Computed values

Within r²SCAN, Sc₄GaPS₂ (space group P2/m, No. 10) is found to have a room-temperature resistivity of 27.1 μΩ·cm.